We ran optB86b-vdW on r2SCAN geometries on a Co-for-Al substitution in AlTi₂N [P6₃/mmc, no. 194] (remark: not checked against measurements) and found that its solution energy of Co relative to bulk Co and bulk Al is 1.21 eV.
When an extra Rh atom in amorphous Hf41Si11N48 (relaxed from the largest voids, mean over sites) is calculated with RPBE on r2SCAN geometries (remark: not checked against measurements; a learned potential made the glass), the solution energy relative to bulk Rh is -0.50 eV.
When interstitial O in IrSi [Pnma] (most stable site, O taken from H2O with release of H2) is calculated with r2SCAN+rVV10 on rescaled r2SCAN geometries (remark: not checked against measurements), the E_sol (no ZPE) is 2.53 eV and the heat of solution with the ZPE correction calculated in r2SCAN is 2.32 eV.
When one Cl2 molecule in amorphous sp²-bonded BN (at one cell's lowest site, centred 2.63 Å from the nearest atom of the undisturbed glass, closest contact Cl to N 2.25 Å) is calculated with PBE0-D3(BJ) on r2SCAN+rVV10 geometries (remark: not checked against measurements; the glass is a bond-switching model; for the intact gas, which may also react with the glass), the E(host + dissolved gas) − E(host) − E(free gas) is 0.28 eV.
When one H2O molecule in non-crystalline silicon oxycarbide containing 9 atom % C but no H (simulation cell Si₄₂C₁₀O₆₄) (lowest-energy site in one cell, centered 2.67 Å from the nearest atom of the pristine glass, shortest contact H–O 1.94 Å) is calculated with r2SCAN on r2SCAN+rVV10 geometries (remark: not checked against measurements; the glass is a bond-switching model; for the intact gas, which may also react with the glass), the E(host + dissolved gas) − E(host) − E(free gas) is -0.44 eV.
When C trapped at a vacancy in Ru [P63/mmc] (C next to 5 Ru, including the vacancy's formation, C taken from CH4 with release of H2) is calculated with DFT (r2SCAN) (remark: not checked against measurements), the E_sol (no ZPE) is 4.84 eV and the E_sol (with ZPE) is 4.27 eV.
When an extra Ni atom in amorphous Si3N4 (charge 0, mean over cells' lowest sites) is calculated with PBEsol on r2SCAN geometries (remark: not checked against measurements; a learned potential made the glass; the guest binds to a flaw of the glass in some cells; this method may prefer other sites), the solution energy relative to bulk Ni is 1.07 eV and the incorporation energy relative to an isolated Ni atom is -4.39 eV.
When Ca dissolved interstitially in a-SiCN:H with 39% H (charge +2, Fermi level at the gap centre, ⟨lowest-energy site⟩ averaged over the simulation cells) is calculated with DD-PBE0 on r2SCAN geometries (remark: not checked against measurements; the glass is a bond-switching model; the glass settled further in some cells), the incorporation energy relative to an isolated Ca atom is -1.84 eV.
When Mg on W's site in WSi2 [I4/mmm] (rich limits set by the pure elements or spontaneous vacancies, ignoring other compounds) is calculated with RPBE on r2SCAN geometries (remark: not checked against measurements; may not be converged with the cell's size), the defect formation energy of dissolved Mg, W-rich chemical potentials, bulk Mg reference is 2.81 eV and the defect formation energy of dissolved Mg, Si-rich chemical potentials, bulk Mg reference is 1.90 eV.
When an extra Ge atom in amorphous TiN (relaxed from the largest voids, mean over sites) is calculated with PBEsol on r2SCAN geometries (remark: not checked against measurements; a learned potential made the glass; the glass settled further at some sites), the solution energy relative to bulk Ge is 0.93 eV.
We ran DFT (r2SCAN) on an interstitial B atom in W [Im3̄m, no. 229] (lowest-energy site, B coordinated by 6 W, relative to α-rhombohedral B) (remark: this method missed its lab check on heats of solution) and found that its E_sol (no ZPE) is 2.23 eV.
When an extra Cu atom in amorphous CaMgSi2O6 (charge +2, Fermi level at mid-gap, mean over cells' lowest sites) is calculated with HSE06 on r2SCAN geometries (remark: not checked against measurements; a learned potential made the glass), the incorporation energy relative to an isolated Cu atom is -1.50 eV.
When one extra Ca atom in amorphous SiC:H containing 42% H (charge +2, Fermi level at the gap centre, ⟨lowest-energy site⟩ averaged over the simulation cells) is calculated with DD-PBE0 on r2SCAN geometries (remark: not checked against measurements; the glass is a bond-switching model), the incorporation energy relative to an isolated Ca atom is -0.76 eV.
When an interstitial H atom in AlTa₂C [P6₃/mmc, no. 194] (H at its most stable position, relative to H₂ gas) is calculated with r2SCAN+rVV10 on rescaled r2SCAN geometries (remark: not checked against measurements), the E_sol (no ZPE) is 0.34 eV and the heat of solution with the ZPE correction calculated in r2SCAN is 0.36 eV.
We ran PBEsol on r2SCAN geometries on Al_i in amorphous La₂Si₂O₇ (charge +3, Fermi level at the gap centre, ⟨lowest-energy site⟩ averaged over the simulation cells) (remark: not checked against measurements; a learned potential made the glass) and found that its solution energy relative to bulk Al is -2.74 eV and its incorporation energy relative to an isolated Al atom is -6.55 eV.
When Mo_i in amorphous Nb₂O₅ (charge +5, Fermi level at the gap centre, ⟨lowest-energy site⟩ averaged over the simulation cells) is calculated with DD-PBE0 on r2SCAN geometries (remark: not checked against measurements; a learned potential made the glass), the incorporation energy relative to an isolated Mo atom is -10.89 eV.